First-principles data

PaPmO4 [I4_1/amd, #141] by r²SCAN (remark: 4f moments left out) -> net spin moment 0.0 Bohr magnetons per atom
Tl2O [P63mc] by r2SCAN+rVV10 -> net spin moment 0.0 Bohr magnetons per atom